First-principles data

According to GGA-PBEsol, CuInS2 (R3m) has a lowest optical phonon at the zone centre (negative if imaginary) of 43.45 cm⁻¹, a mean lattice thermal conductivity at 300 K of 5.008 W/(m K), a lattice thermal conductivity across the c axis at 300 K of 6.073 W/(m K) and a mean lattice thermal conductivity at 300 K with a single isotope of each element of 5.038 W/(m K). When CuInS2 (chalcopyrite, I-42d) is measured, the thermal conductivity is 0.037 W/(cm K). According to GGA-PBEsol, NbRuBi (F-43m) has a lowest optical phonon at the zone centre (negative if imaginary) of 162.6 cm⁻¹, a mean electronic relative permittivity of 24.92, a mean lattice thermal conductivity at 300 K of 14.41 W/(m K), a mean lattice thermal conductivity at 300 K with a single isotope of each element of 14.63 W/(m K), a long-wavelength refractive index (mean over directions) of 4.992 and a birefringence (extraordinary less ordinary index) of 0.000. According to MACE-MPA-0+D3(BJ) (machine-learned potential), CuNCO (Cmcm) has a lowest optical phonon at the zone centre (negative if imaginary) of -126.1 cm⁻¹. According to HSE06, InGaPSb (Pmm2) has a lowest optical phonon at the zone centre (negative if imaginary) of 35.57 cm⁻¹. At the r²SCAN level, Hg6ZnS2Se5 (R3m) ([0001]–[1-100] shear strain: +3.38%) shows a lowest optical phonon at the zone centre (negative if imaginary) of 12.71 cm⁻¹. At the GGA-PBEsol level, Ta3Nb4 (I4/mmm) (under biaxial strain of +1.5% in the (110) plane, other dimensions fixed) shows a lowest optical phonon at the zone centre (negative if imaginary) of 35.98 cm⁻¹. At the PET-MAD-S 1.6 (machine-learned potential) level, LaTeF (P4/nmm) shows a lowest optical phonon at the zone centre (negative if imaginary) of 62.40 cm⁻¹, a mean lattice thermal conductivity at 300 K of 1.893 W/(m K), a lattice thermal conductivity across the c axis at 300 K of 2.193 W/(m K), a lattice thermal conductivity along the c axis at 300 K of 1.292 W/(m K) and a mean lattice thermal conductivity at 300 K with a single isotope of each element of 1.905 W/(m K). According to rVV10, Sn2PtSe6 (P-31m) (+0.75% (0001) biaxial strain) has a lowest optical phonon at the zone centre (negative if imaginary) of 52.45 cm⁻¹. According to r²SCAN, B19 VPt (Pmma) (+1.6% [010] uniaxial strain) has a lowest optical phonon at the zone centre (negative if imaginary) of 67.51 cm⁻¹. At the GGA-PBEsol level, NaLiIn2Te4 (I-4) ([001]–[100] shear strain: +3%) shows a lowest optical phonon at the zone centre (negative if imaginary) of 30.65 cm⁻¹, a mean electronic relative permittivity of 6.824 and a long-wavelength refractive index (mean over directions) of 2.612. At the SevenNet-l3i5 (machine-learned potential) level, GeZr2O6 (Cm) shows a lowest optical phonon at the zone centre (negative if imaginary) of 106.2 cm⁻¹. At the EAM (force field) level, AgAl5 (P-1) shows a lowest optical phonon at the zone centre (negative if imaginary) of 78.19 cm⁻¹. At the GGA-PBEsol level, ScInSe2 (Amm2) (in the unit cell of PrInSe2) shows a lowest optical phonon at the zone centre (negative if imaginary) of -36.44 cm⁻¹. At the GGA-PBEsol level, Ag2TlPO4 (I-42m) shows a lowest optical phonon at the zone centre (negative if imaginary) of -29.69 cm⁻¹, a mean electronic relative permittivity of 5.014 and a long-wavelength refractive index (mean over directions) of 2.239. At the HSE06 level, β-MoGe2 (I4/mmm) (-3.6% uniaxial strain along [100], other dimensions held) shows a lowest optical phonon at the zone centre (negative if imaginary) of 208.6 cm⁻¹. According to LDA, IrGa2 (Fm-3m) has a lowest optical phonon at the zone centre (negative if imaginary) of 177.1 cm⁻¹. According to r²SCAN, Na2AgAuSe2 (P-6m2) has a lowest optical phonon at the zone centre (negative if imaginary) of 32.92 cm⁻¹. According to PET-MAD-S 1.6+D3(BJ) (machine-learned potential), CsCu3Se2 (P-3m1) has a lowest optical phonon at the zone centre (negative if imaginary) of 43.22 cm⁻¹. At the PET-OMAD-S (machine-learned potential) level, Ti2Nb2CN3 (P4mm) shows a lowest optical phonon at the zone centre (negative if imaginary) of 143.2 cm⁻¹. At the GGA-PBEsol level, Li7O2Cl3 (I4/mmm) shows a lowest optical phonon at the zone centre (negative if imaginary) of 104.9 cm⁻¹, a mean electronic relative permittivity of 3.156, a long-wavelength refractive index (mean over directions) of 1.776 and a birefringence (extraordinary less ordinary index) of -0.004. According to LDA, CsAlH4 (cesium alanate) (F-43m) has a lowest optical phonon at the zone centre (negative if imaginary) of 120.2 cm⁻¹, a mean electronic relative permittivity of 2.941, a long-wavelength refractive index (mean over directions) of 1.715 and a birefringence (extraordinary less ordinary index) of 0.000. According to LDA, SrCaMgAsSb (Cmc21) has a lowest optical phonon at the zone centre (negative if imaginary) of 57.60 cm⁻¹. At the MACE-MPA-0 (machine-learned potential) level, W3VSi2C6 (P3m1) shows a lowest optical phonon at the zone centre (negative if imaginary) of -32.47 cm⁻¹. According to LDA, hcp aluminum ([1-100]–[0001] shear strain: +2.4%) has a lowest optical phonon at the zone centre (negative if imaginary) of 151.7 cm⁻¹. According to r²SCAN, Cs2K2ZnP2 (R-3m) (-0.75% (11-20) biaxial strain) has a lowest optical phonon at the zone centre (negative if imaginary) of 39.97 cm⁻¹, a mean electronic relative permittivity of 4.475 and a long-wavelength refractive index (mean over directions) of 2.115. At the PET-OMat-S (machine-learned potential) level, Y3HfCu2 (P4/mmm) shows a lowest optical phonon at the zone centre (negative if imaginary) of 63.16 cm⁻¹. At the HSE06 level, Ta4N3 (I4/mmm) shows a lowest optical phonon at the zone centre (negative if imaginary) of 94.59 cm⁻¹. According to r²SCAN, SrMgZn2Ge2 (P-3m1) (under biaxial strain of -2.4% in the (0001) plane, other dimensions fixed) has a lowest optical phonon at the zone centre (negative if imaginary) of 56.26 cm⁻¹. According to HSE06, YTi2N3 (P-3m1) has a lowest optical phonon at the zone centre (negative if imaginary) of 157.4 cm⁻¹. According to r²SCAN, ordered Hf0.75Ti0.25P (P3m1) (7.5 GPa) has a lowest optical phonon at the zone centre (negative if imaginary) of 94.68 cm⁻¹. At the PET-OMat-S (machine-learned potential) level, RbNaMg2As2 (P4mm) shows a lowest optical phonon at the zone centre (negative if imaginary) of 68.50 cm⁻¹, a mean lattice thermal conductivity at 300 K of 1.160 W/(m K), a lattice thermal conductivity across the c axis at 300 K of 1.560 W/(m K), a lattice thermal conductivity along the c axis at 300 K of 0.362 W/(m K) and a mean lattice thermal conductivity at 300 K with a single isotope of each element of 1.173 W/(m K). At the LDA level, HfIr2Zn (P4/mmm) shows a lowest optical phonon at the zone centre (negative if imaginary) of 128.7 cm⁻¹.